Simulation summary

* CsMoHP2O9 [P21/c]: r²SCAN mean Bader charge (Cs) 0.94 e, mean Bader charge (Mo) 2.84 e, mean Bader charge (H) 0.68 e, mean Bader charge (P) 3.88 e, mean Bader charge (O) -1.36 e
* Ba5Sn2As [I4/mcm]: r²SCAN states at Fermi level with spin-orbit coupling 0.04 per eV per atom
* FrCmSe4 [P4/nbm]: HSE calculated band gap 1.38 eV
* BaCa2PbI8 [P2/m]: r²SCAN+rVV10 band centre from the valence band top (filled shells, I 5p) -1.31 eV
* CaRh2Ga9 [P6/mmm]: r²SCAN electrons per atom (filled shells, Rh 4d) 8.3, band centre from the Fermi level (filled shells, Rh 4d) -3.79 eV, electrons per atom (filled shells, Ga 4s) 1.1, band centre from the Fermi level (filled shells, Ga 4s) -6.83 eV, electrons per atom (filled shells, Ga 4p) 2.1, band centre from the Fermi level (filled shells, Ga 4p) -4.03 eV
* Sc3RuGa2AlGe2 [Amm2]: r²SCAN interband ε2 (0.5 eV) 17, interband ε2 (0.75 eV) 21, interband ε2 (1 eV) 23, interband ε2 (1.25 eV) 19, interband ε2 (1.5 eV) 18, interband ε2 (2 eV) 20
* Sc3Ga5 [Cmcm]: r²SCAN mean Bader charge (Sc) 1.46 e, mean Bader charge (Ga) -0.88 e
* Rb4CuGe2O7 [P-1]: r²SCAN volume 19.7 Å³/atom
* MgRuSn4 [I4/mcm]: r²SCAN field gradient Vzz (Mg) -2.31 ×10²¹ V/m², field gradient's asymmetry (Mg) 0.00, quadrupole coupling size (Mg) 11.1 MHz, highest NQR line (Mg) 3.33 MHz, field gradient Vzz (Ru) -0.72 ×10²¹ V/m², field gradient's asymmetry (Ru) 0.00
* Zr2Pd3In [P-3m1]: r²SCAN permittivity at 633 nm (ε1) -0.71, permittivity at 633 nm (ε2) 12
* Sc4Mg3Au [P4/mmm]: r²SCAN reflectance (450 nm) 53 %, reflectance (550 nm) 54 %, reflectance (633 nm) 54 %, reflectance (650 nm) 54 %
* NiRhZn4 [C2/m]: r²SCAN mean Bader charge (Ni) -0.27 e, mean Bader charge (Rh) -0.71 e, mean Bader charge (Zn) 0.24 e
* Ba3PdAu [C2/m]: r²SCAN wavelength (dip in reflectance) 510 nm, reflectance (dip in reflectance) 34 %
* Er2Mg2Ru [I4/mmm]: r²SCAN shear modulus 33.8 GPa, Young's modulus 85.0 GPa, Poisson ratio 0.26, density 6.97 g/cm³, hydrostatic bulk modulus 53.9 GPa, universal anisotropy index 1.5
* Ti4C3N [R-3m]: r²SCAN states at the Fermi level per eV per atom of its element (Ti 3d) 0.27, states at the Fermi level per eV per atom of its element (C 2p) 0.083, states at the Fermi level per eV per atom of its element (N 2p) 0.074
* Zr2ON2 [P1]: r²SCAN elastic constant (C44) 101 GPa, elastic constant (C55) 96.6 GPa, elastic constant (C66) 96.8 GPa, elastic constant (C14) -0.2 GPa, elastic constant (C15) 0.7 GPa, elastic constant (C16) 0.6 GPa
* Gd2Zr2O7 [Fd-3m]: HSE calculated band gap 4.60 eV
* Ba3Ag2Zn2 [Immm]: r²SCAN absorption of a small sphere in water (400 to 700 nm) 42 μm²/μm³, absorption of a small sphere in water (700 to 1350 nm) 5.8 μm²/μm³
* RhPt3Ge4 [Pm]: r²SCAN field gradient Vzz (Rh) 2.41 ×10²¹ V/m², field gradient's asymmetry (Rh) 0.74
* V2Ga3Al4 [C2/m]: r²SCAN bulk modulus 121 GPa
* CaCo4Sn2Ge4 [I-42m]: r²SCAN (remark: metallic, and in good metals electrons carry most of the heat) bulk over shear modulus 1.75, longitudinal sound speed 5.44 km/s, transverse sound speed 3.10 km/s, mean sound speed 3.44 km/s, Debye temperature 404 K, minimum lattice thermal conductivity 1.0 W/(m K)
* Rh5AuZn6 [Immm]: r²SCAN volume 13.6 Å³/atom
* Hf2TiIn [P4/mmm]: r²SCAN electrons per atom (filled shells, Hf 5d) 3.1, band centre from the Fermi level (filled shells, Hf 5d) -1.67 eV, electrons per atom (filled shells, Ti 3d) 2.8, band centre from the Fermi level (filled shells, Ti 3d) -1.27 eV, electrons per atom (filled shells, In 5s) 1.1, band centre from the Fermi level (filled shells, In 5s) -6.55 eV
* Ca2MgPuO6 [P21/c]: r²SCAN mean electron mass 12.00 m_e